Computed values

HISS gives interstitial-type O defect near the boundary of non-crystalline SiO₂ on non-crystalline InGaZnO₄ (1.2 Å into the amorphous InGaZnO4 from interface 1, bonded to 1 In + 1 O at charge +2, bonded to 2 Ga + 1 In at charge -2) (remark: one site in one model; a metastable level in HSE06; not converged with the cell's size; the same calculation in HSE06 missed its lab check) an E(-1/-2) − EV, with EV of amorphous InGaZnO₄ of 1.93 eV.